TiAl3-type Pd3In (I4/mmm); r²SCAN; R at λ = 450 nm: 57 %; R at λ = 550 nm: 62 %; R at λ = 633 nm: 63 %; R at λ = 650 nm: 63 %
RhYAs (Pnma); r²SCAN; R at λ = 450 nm: 42 %; R at λ = 550 nm: 44 %; R at λ = 633 nm: 43 %; R at λ = 650 nm: 43 %
Ag3In (Pmmn); r²SCAN; R at λ = 450 nm: 61 %; R at λ = 550 nm: 63 %; R at λ = 633 nm: 84 %; R at λ = 650 nm: 85 %
Pd15GaBi4 (P4/mmm); r²SCAN; R at λ = 450 nm: 65 %; R at λ = 550 nm: 66 %; R at λ = 633 nm: 67 %; R at λ = 650 nm: 67 %
Pt2YLaSi2 (P-3m1); r²SCAN; R at λ = 450 nm: 32 %; R at λ = 550 nm: 55 %; R at λ = 633 nm: 64 %; R at λ = 650 nm: 65 %
BaPd2Sb2 (I4/mmm); r2SCAN+rVV10; R at λ = 450 nm: 42 %; R at λ = 550 nm: 49 %; R at λ = 633 nm: 47 %; R at λ = 650 nm: 47 %
Mo4V3Nb (P4/mmm); r²SCAN; R at λ = 450 nm: 57 %; R at λ = 550 nm: 61 %; R at λ = 633 nm: 60 %; R at λ = 650 nm: 60 %
GaLa4SbN (Cmcm); r2SCAN+rVV10; R at λ = 450 nm: 37 %; R at λ = 550 nm: 40 %; R at λ = 633 nm: 42 %; R at λ = 650 nm: 43 %
Zn6Ni3Sr (R3m); r²SCAN; R at λ = 450 nm: 58 %; R at λ = 550 nm: 56 %; R at λ = 633 nm: 58 %; R at λ = 650 nm: 59 %
Ta4VRu5 (P4/mmm); r²SCAN; R at λ = 450 nm: 58 %; R at λ = 550 nm: 55 %; R at λ = 633 nm: 53 %; R at λ = 650 nm: 53 %
Hg4I (C2/m); r2SCAN+rVV10; R at λ = 450 nm: 47 %; R at λ = 550 nm: 41 %; R at λ = 633 nm: 40 %; R at λ = 650 nm: 39 %
Sn4As3Se (Cmmm); r2SCAN+rVV10; R at λ = 450 nm: 69 %; R at λ = 550 nm: 73 %; R at λ = 633 nm: 67 %; R at λ = 650 nm: 65 %
SnPt2Tm (P63/mmc); r²SCAN; R at λ = 450 nm: 32 %; R at λ = 550 nm: 44 %; R at λ = 633 nm: 56 %; R at λ = 650 nm: 56 %
ZrCoPtIn (F-43m); r²SCAN; R at λ = 450 nm: 47 %; R at λ = 550 nm: 48 %; R at λ = 633 nm: 46 %; R at λ = 650 nm: 46 %
PtRh2Mg (Imma); r²SCAN; R at λ = 450 nm: 65 %; R at λ = 550 nm: 73 %; R at λ = 633 nm: 77 %; R at λ = 650 nm: 77 %
NbFe2B4 (Immm); r²SCAN; R at λ = 450 nm: 48 %; R at λ = 550 nm: 52 %; R at λ = 633 nm: 53 %; R at λ = 650 nm: 53 %